Computed values

[r²SCAN+rVV10] glassy Hf₀.₆₄Mg₀.₁₉Nb₀.₁Al₀.₀₇O₁.₈₂₅ (remark: a learned potential made the glass; this method failed its lab check; its conductivities tend to be low): Allen-Feldman thermal conductivity at 300 K = 0.870 W/(m K), thermal diffusivity at 300 K = 0.337 mm²/s
[r²SCAN+rVV10] glassy Zr₀.₆₃Hf₀.₃₇O₂ (remark: a learned potential made the glass; this method failed its lab check; its conductivities tend to be low): Allen-Feldman thermal conductivity at 300 K = 0.959 W/(m K), thermal diffusivity at 300 K = 0.374 mm²/s
[r²SCAN+rVV10] glassy Zr₀.₅Hf₀.₄₂La₀.₀₈O₁.₉₆ (remark: a learned potential made the glass; this method failed its lab check; its conductivities tend to be low): Allen-Feldman thermal conductivity at 300 K = 0.908 W/(m K), thermal diffusivity at 300 K = 0.363 mm²/s
[r²SCAN+rVV10] glassy As₉Si₃₃Te₅₈ (remark: a learned potential made the glass; this method failed its lab check; its conductivities tend to be low): Allen-Feldman thermal conductivity at 300 K = 0.121 W/(m K), thermal diffusivity at 300 K = 0.109 mm²/s